Simulation summary

LaNi4Zn2 (#139)
functional: r2SCAN
resistivity from phonons at 300 K (in the basal plane): 23.34 μΩ cm
resistivity from phonons at 300 K (along c): 53.50 μΩ cm
electron-phonon coupling constant λ: 0.348
electrons' mean free path at 300 K: 5.013 nm

ZrHfRu2 (#123)
functional: r2SCAN
resistivity from phonons at 300 K (in the basal plane): 6.473 μΩ cm
resistivity from phonons at 300 K (along c): 6.787 μΩ cm
electron-phonon coupling constant λ: 0.133
electrons' mean free path at 300 K: 39.58 nm

VTa2W3 (#123), in the TiTa2W3 lattice
functional: r2SCAN
resistivity from phonons at 300 K (in the basal plane): 9.457 μΩ cm
resistivity from phonons at 300 K (along c): 12.40 μΩ cm
electron-phonon coupling constant λ: 0.539
electrons' mean free path at 300 K: 7.819 nm

TaNbN2 (P-6), on the lattice of TaWN2
functional: r2SCAN
resistivity from phonons at 300 K (in the basal plane): 15.09 μΩ cm
resistivity from phonons at 300 K (along c): 13.86 μΩ cm
electron-phonon coupling constant λ: 0.120
electrons' mean free path at 300 K: 30.35 nm